Calculations on Hf4PdAg in P4/mmm with DFT (r2SCAN) yield an elastic shear modulus of 50.6 GPa, a modulus of elasticity of 134 GPa, a Poisson ratio (ν) of 0.33, a mass per unit volume of 12.9 g/cm3, a bulk modulus of 131 GPa and a universal anisotropy index A^U of 2.2.
Calculations on Tl3YU2Te6 in C2/m with r²SCAN+rVV10 yield an electron density-of-states effective mass of 2.1 mₑ, an effective DOS N_c (T = 300 K) of 7.4e+19 per cm³, a gap to the next-higher conduction band in the same spin channel of 0.00 eV, a hole effective mass of 17 mₑ, a m_dh* of 9.0 mₑ and an effective density of states in the valence band at 300 K of 6.8e+20 per cm³.
With hybrid DFT (HSE06), we obtain for TiMnCoGe in #216 a calculated min. direct gap of 1.50 eV and a calculated SOC-corrected band gap of 1.20 eV.
Calculations on LaScNi2 in #166 with DFT (r2SCAN) yield a g(E_F) of 0.79 per eV per atom.